PBEsol run on Ag1 Sc6 Te2 (10-10) (P-62m), 13.5 Å thick film finished: average DOS within approximately ±0.2 eV of the Fermi level = 1.302 states/eV per atom
HISS run on Sc2BiS (R-3m) finished: average DOS within approximately ±0.2 eV of the Fermi level = 0.391 states/eV per atom, avg. Fermi velocity v_F = 5.627 10⁵ m/s
vdW-DF-C09 run on LaCoPO (lanthanum cobalt oxyphosphide) (P4/nmm), (100) surface, 7.8 Å thick film finished: average DOS within approximately ±0.2 eV of the Fermi level = 0.364 states/eV per atom, largest local spin magnetic moment μ_spin = 0.001 μ_B
HSE06 run on TaMo (P4/nmm), (100) surface, 6.4 Å film (remark: doubtful) finished: average DOS within approximately ±0.2 eV of the Fermi level = 0.665 states/eV per atom
HSE06 run on Fe4 Ni1 Pt5 (P4/mmm) finished: average DOS within approximately ±0.2 eV of the Fermi level = 0.405 states/eV per atom, spin polarization near the Fermi level = -48.28 %
r2SCAN-L run on Ca1 In1 Pd1 Pt1 (110) (F-43m), 7.1 Å thick film finished: average DOS within approximately ±0.2 eV of the Fermi level = 0.420 states/eV per atom
HSE12s run on NiSb2 (Pa-3), (001) surface, 9.3 Å film finished: average DOS within approximately ±0.2 eV of the Fermi level = 0.271 states/eV per atom
PBEsol run on Au5 Cu6 Pt1 (001) (Immm), 5.9 Å thick film finished: average DOS within approximately ±0.2 eV of the Fermi level = 0.324 states/eV per atom
MS-B86bl run on Ag1 Al1 Cu5 Pt1 (11-20) (R3m), 10.4 Å thick film finished: average DOS within approximately ±0.2 eV of the Fermi level = 0.348 states/eV per atom
r²SCAN run on Au3Sn2Sb, (110) film, about 13 Å thick (on the ordered crystal's own axes), with In for the outermost Sn finished: average DOS within approximately ±0.2 eV of the Fermi level = 0.373 states/eV per atom
HSE06 run on Ge1 Rh2 Zn1 (110) (P4/mmm), 6.4 Å thick film finished: average DOS within approximately ±0.2 eV of the Fermi level = 0.346 states/eV per atom
r2SCAN-L run on rock-salt gallium telluride finished: average DOS within approximately ±0.2 eV of the Fermi level = 0.434 states/eV per atom, avg. Fermi velocity v_F = 10.41 10⁵ m/s
mBEEF run on C1 Ge1 Si3 (11-20) (R-3m), 7.2 Å thick film finished: average DOS within approximately ±0.2 eV of the Fermi level = 0.252 states/eV per atom
vdW-DF-C09 run on ScAgAs2, (101) film, about 11 Å thick (on the ordered crystal's own axes), with Pd for the outermost Ag finished: average DOS within approximately ±0.2 eV of the Fermi level = 0.445 states/eV per atom
optB88-vdW run on TaAs2 (tantalum diarsenide) (I4/mmm) finished: average DOS within approximately ±0.2 eV of the Fermi level = 0.458 states/eV per atom, avg. Fermi velocity v_F = 8.846 10⁵ m/s
PBEsol run on Zr3Sn, (001) film, about 10 Å thick, with Ge for the outermost Sn finished: average DOS within approximately ±0.2 eV of the Fermi level = 1.280 states/eV per atom
r²SCAN run on Ag4 Al2 Mg1 (0001) (R-3m), 13.9 Å thick film finished: average DOS within approximately ±0.2 eV of the Fermi level = 0.263 states/eV per atom
r²SCAN run on SrCo2Sb2 (I4/mmm), (101) surface, 12.0 Å film finished: average DOS within approximately ±0.2 eV of the Fermi level = 0.484 states/eV per atom, spin polarization near the Fermi level = -0.30 %, largest local spin magnetic moment μ_spin = 1.801 μ_B
PBEsol run on As5 Cu6 Sr2 (101) (I4/mmm), 12.4 Å thick film (remark: doubtful: the cells may differ in a second way, such as a distortion that only some of them made, so their differences needn't come from the stated change) finished: average DOS within approximately ±0.2 eV of the Fermi level = 0.335 states/eV per atom
PBEsol run on Co1 Fe1 Mn2 (11-20) (R3m), 3.6 Å thick film (remark: doubtful: the cells may be in different spin or electronic states, so their differences needn't come from the stated change) finished: average DOS within approximately ±0.2 eV of the Fermi level = 1.098 states/eV per atom, spin polarization near the Fermi level = 0.73 %
HSE06 run on Ca1 Zn5 Zr4 (101) (P4/mmm), 9.9 Å thick film finished: average DOS within approximately ±0.2 eV of the Fermi level = 0.650 states/eV per atom
r2SCAN+D3(BJ) run on Mo1 Ru1 V1 (100) (P4/nmm), 6.0 Å thick film finished: average DOS within approximately ±0.2 eV of the Fermi level = 0.911 states/eV per atom
r²SCAN run on TiTaIr2 (P4/mmm), (110) surface, 8.2 Å film finished: average DOS within approximately ±0.2 eV of the Fermi level = 0.825 states/eV per atom
PBEsol run on Ag2 Al1 Ba1, (11-20) film, film thickness ~11 Å, plane indexed on the ordered lattice, Cu replacing the outermost Ag atoms finished: average DOS within approximately ±0.2 eV of the Fermi level = 0.739 states/eV per atom
r²SCAN run on Al2 Co1 Ta1 (P4/mmm) finished: average DOS within approximately ±0.2 eV of the Fermi level = 0.416 states/eV per atom, avg. Fermi velocity v_F = 3.591 10⁵ m/s
r²SCAN run on C1 Ge1 Si2 (010) (C2/m), 7.0 Å thick film finished: average DOS within approximately ±0.2 eV of the Fermi level = 0.113 states/eV per atom
r²SCAN run on YAl (Cmcm), (001) surface, 6.6 Å film finished: average DOS within approximately ±0.2 eV of the Fermi level = 0.614 states/eV per atom
PBEsol run on Ti4InGeN2 (P-6m2), (11-20) surface, 4.5 Å film finished: average DOS within approximately ±0.2 eV of the Fermi level = 0.662 states/eV per atom
PBEsol run on Fe1 Ir2 Ni1 (100) (I-4m2), 3.6 Å thick film finished: average DOS within approximately ±0.2 eV of the Fermi level = 1.254 states/eV per atom, spin polarization near the Fermi level = -16.32 %, largest local spin magnetic moment μ_spin = 2.969 μ_B
r²SCAN run on Al2 Ba2 Pt1 (R-3m) finished: average DOS within approximately ±0.2 eV of the Fermi level = 1.046 states/eV per atom
HISS run on Sb1 Se2 (P-3m1) finished: average DOS within approximately ±0.2 eV of the Fermi level = 0.449 states/eV per atom, avg. Fermi velocity v_F = 5.569 10⁵ m/s
MS0 run on In2 La1 Mg1 Zn1 (I-4m2) finished: average DOS within approximately ±0.2 eV of the Fermi level = 0.277 states/eV per atom